- ErFe6Al6 (space group No. 71): r2SCAN+DMFT at 600 K with a fixed double counting, paramagnetic, with an assumed rate for phonons resistivity at 600 K by DMFT 134 μΩ cm, Seebeck coefficient at 600 K by DMFT -0.1 μV/K
- Re12Os17 (space group I-43m): r2SCAN+DMFT at 600 K with a fixed double counting, paramagnetic, with an assumed rate for phonons (remark: with mostly assumed scattering) resistivity at 600 K by DMFT 67 μΩ cm, Seebeck coefficient at 600 K by DMFT -5.3 μV/K
- TbFe2Al10 (space group No. 63): r2SCAN+DMFT at 600 K with a fixed double counting, paramagnetic, with an assumed rate for phonons (remark: with mostly assumed scattering) resistivity at 600 K by DMFT 137 μΩ cm, paramagnet's Seebeck coefficient at 600 K by DMFT -24 μV/K
- Fe6Ga2B (space group No. 189): r2SCAN+DMFT at 600 K with a fixed double counting, paramagnetic, with an assumed rate for phonons resistivity at 600 K by DMFT 135 μΩ cm, Seebeck coefficient at 600 K by DMFT -3.9 μV/K
- MnCo2Ga3 (space group No. 123): r2SCAN+DMFT at 600 K with a fixed double counting, paramagnetic, with an assumed rate for phonons resistivity at 600 K by DMFT 147 μΩ cm, paramagnet's Seebeck coefficient at 600 K by DMFT 0.0 μV/K
- Zr2MnFe3 (space group No. 166): r2SCAN+DMFT at 600 K with a fixed double counting, paramagnetic, with an assumed rate for phonons resistivity at 600 K by DMFT 108 μΩ cm
- Cr2Te3 (space group No. 163): r2SCAN+DMFT at 600 K with a fixed double counting, paramagnetic, with an assumed rate for phonons resistivity at 600 K by DMFT 454 μΩ cm
- layered perovskite Sr2RuO4 (space group No. 139), double counting: following, bands: r2scan, kelvin: 600: r2SCAN+DMFT at 600 K, paramagnetic, with an assumed rate for phonons resistivity at 600 K by DMFT 175 μΩ cm
- DyFe2Al (space group P-3m1): r2SCAN+DMFT at 600 K with a fixed double counting, paramagnetic, with an assumed rate for phonons resistivity at 600 K by DMFT 151 μΩ cm, paramagnet's Seebeck coefficient at 600 K by DMFT -2 μV/K
- Fe11Si5 (space group No. 221): r2SCAN+DMFT at 600 K with a fixed double counting, paramagnetic, with an assumed rate for phonons resistivity at 600 K by DMFT 201 μΩ cm, Seebeck coefficient at 600 K by DMFT -21.7 μV/K
- ZrCo4Al (space group No. 216): r2SCAN+DMFT at 600 K with a fixed double counting, paramagnetic, with an assumed rate for phonons (remark: with mostly assumed scattering) resistivity at 600 K by DMFT 75 μΩ cm, Seebeck coefficient at 600 K by DMFT -41.3 μV/K
- Fe5Co4 (space group No. 139): r2SCAN+DMFT at 600 K with a fixed double counting, paramagnetic, with an assumed rate for phonons resistivity at 600 K by DMFT 68 μΩ cm, Seebeck coefficient at 600 K by DMFT -2.6 μV/K
- Mn3Co3Ga2 (space group No. 47): r2SCAN+DMFT at 600 K with a fixed double counting, paramagnetic, with an assumed rate for phonons resistivity at 600 K by DMFT 124.3 μΩ cm, paramagnet's Seebeck coefficient at 600 K by DMFT 7 μV/K
- Zr3NbCo8 (space group No. 160): r2SCAN+DMFT at 600 K with a fixed double counting, paramagnetic, with an assumed rate for phonons (remark: with mostly assumed scattering) resistivity at 600 K by DMFT 57 μΩ cm, Seebeck coefficient at 600 K by DMFT -3.7 μV/K
- FeCo4 (space group No. 87): r2SCAN+DMFT at 600 K with a fixed double counting, paramagnetic, with an assumed rate for phonons resistivity at 600 K by DMFT 52 μΩ cm, Seebeck coefficient at 600 K by DMFT 1.1 μV/K
- L21 Cu2MnAl: r2SCAN+DMFT at 600 K with a fixed double counting, paramagnetic, with an assumed rate for phonons resistivity at 600 K by DMFT 148 μΩ cm, Seebeck coefficient at 600 K by DMFT 14.5 μV/K
- Mo6Fe11C5 (space group No. 12): r2SCAN+DMFT at 600 K with a fixed double counting, paramagnetic, with an assumed rate for phonons resistivity at 600 K by DMFT 92 μΩ cm, paramagnet's Seebeck coefficient at 600 K by DMFT 1 μV/K
- Mn7Fe (space group No. 225): r2SCAN+DMFT at 600 K with a fixed double counting, paramagnetic, with an assumed rate for phonons resistivity at 600 K by DMFT 110 μΩ cm, paramagnet's Seebeck coefficient at 600 K by DMFT 1 μV/K
- V6O13 (space group No. 12): r2SCAN+DMFT at 600 K, paramagnetic, with an assumed rate for phonons resistivity at 600 K by DMFT 769 μΩ cm, Seebeck coefficient at 600 K by DMFT -44 μV/K
- Fe4Co3 (space group No. 166): r2SCAN+DMFT at 600 K with a fixed double counting, paramagnetic, with an assumed rate for phonons resistivity at 600 K by DMFT 58.6 μΩ cm, paramagnet's Seebeck coefficient at 600 K by DMFT 0.0 μV/K
- 6H-perovskite Ba3InRu2O9: r2SCAN+DMFT at 600 K, paramagnetic, with an assumed rate for phonons resistivity at 600 K by DMFT 2380 μΩ cm
- Dy3Pt5Ga6 (space group No. 71), double counting: fixed, bands: r2scan, kelvin: 600: r2SCAN+DMFT at 600 K with a fixed double counting, paramagnetic, with an assumed rate for phonons (remark: with mostly assumed scattering) resistivity at 600 K by DMFT 39 μΩ cm, Seebeck coefficient at 600 K by DMFT 1.2 μV/K
- Cr5S8 (space group No. 12): r2SCAN+DMFT at 600 K with a fixed double counting, paramagnetic, with an assumed rate for phonons resistivity at 600 K by DMFT 644 μΩ cm, Seebeck coefficient at 600 K by DMFT 69.8 μV/K
- CrCo3As4 (space group Pm): r2SCAN+DMFT at 600 K with a fixed double counting, paramagnetic, with an assumed rate for phonons resistivity at 600 K by DMFT 133.1 μΩ cm, paramagnet's Seebeck coefficient at 600 K by DMFT -10 μV/K